DFT results

1. PdSe3Si in C2/m, #12, (1 0 0) slab, slab: large: learned potential, on a structure that it relaxed and DFT didn't oxygen adsorption energy predicted by a machine-learning interatomic potential on a structure optimised by the potential rather than by DFT 0.59 eV, E_ads of CO (MLIP energy and geometry, no DFT relaxation) -0.16 eV, adsorption energy difference (O minus CO) from a machine-learning interatomic potential at its own optimized geometry without DFT reoptimization 0.74 eV